Computed values

Formula	Case	Method	Remark	Result
layer of O adatoms on the Al-terminated (100) surface of NiAl	simulation cell of 1.0 nm² in the surface plane	rev-vdW-DF2	not checked against measurements; lies above a mixture of thinner and denser layers in rev-vdW-DF2	ΔE_f per adsorbate at 4.0 nm^-2 vs. O2(g), mean -4.14 eV
an adlayer of Cp on Al/Cu-terminated η2-CuAl(001) (axes b < c < a)	1.48 nm² cell	rev-vdW-DF2	not checked against measurements	average formation energy per adsorbate at a coverage of 4.7 nm⁻², relative to gas-phase CH4 and H2 5.61 eV
P adlayer on θ-CuAl2(101) (Al/Cu termination)	simulation cell of 1.41 nm² in the surface plane	r2SCAN+rVV10//rev-vdW-DF2	not checked against measurements; the surface itself rearranges; at best metastable in rev-vdW-DF2; may be far too high, as forms that rebuild the surface were set aside	average formation energy per adsorbate at a coverage of 14.9 nm⁻², relative to gas-phase PH3 and H2 -0.33 eV
adlayer of IrCp on Ir(100)	simulation cell of 1.86 nm² in the surface plane	optB88-vdW//rev-vdW-DF2	not checked against measurements	average formation energy per adsorbate at a coverage of 3.8 nm⁻², relative to bulk Ir and gas-phase CH4 and H2 4.49 eV; average formation energy per adsorbate at a coverage of 4.3 nm⁻², relative to bulk Ir and gas-phase CH4 and H2 4.78 eV; average formation energy per adsorbate at a coverage of 4.8 nm⁻², relative to bulk Ir and gas-phase CH4 and H2 4.99 eV
adlayer of PtCp on Pt(111)	simulation cell of 1.69 nm² in the surface plane	rev-vdW-DF2	not checked against measurements; at best metastable in rev-vdW-DF2; a forced packing, past saturation	average formation energy per adsorbate at a coverage of 5.9 nm⁻², relative to bulk Pt and gas-phase CH4 and H2 6.21 eV
layer of O adatoms on the Al-terminated (10-11) surface of Ni2Al3	simulation cell of 1.21 nm² in the surface plane	rev-vdW-DF2	not checked against measurements	ΔE_f per adsorbate at 0.8 nm^-2 vs. O2(g), mean -4.61 eV; ΔE_f per adsorbate at 2.5 nm^-2 vs. O2(g), mean -4.63 eV; ΔE_f per adsorbate at 4.1 nm^-2 vs. O2(g), mean -4.56 eV
atomic boron adsorbed as a layer on Rh(100)	simulation cell of 1.16 nm² in the surface plane	rev-vdW-DF2	the surface itself rearranges; the thin slab's top layer has slid	average formation energy per adsorbate at a coverage of 13.8 nm⁻², relative to gas-phase BH3 and H2 -1.95 eV
adsorbed CH3O on the Si/Ti-terminated (0001) surface of Ti5Si3	simulation cell of 1.44 nm² in the surface plane	optB88-vdW//rev-vdW-DF2	not checked against measurements; the surface itself rearranges; the program warned about an electronic state	coverage-dependent average formation energy per adsorbate, θ = 9.7 nm⁻², relative to CH4, H2O and H2 in the gas phase -0.19 eV
adsorbed CH3C on the Al/Ru-terminated (110) surface of RuAl	simulation cell of 1.01 nm² in the surface plane	r2SCAN+rVV10//rev-vdW-DF2	not checked against measurements; the slab's lower magnetic state isn't used	average formation energy per adsorbate at a coverage of 8.9 nm⁻², relative to gas-phase CH4 and H2 1.72 eV; average formation energy per adsorbate at a coverage of 9.9 nm⁻², relative to gas-phase CH4 and H2 1.96 eV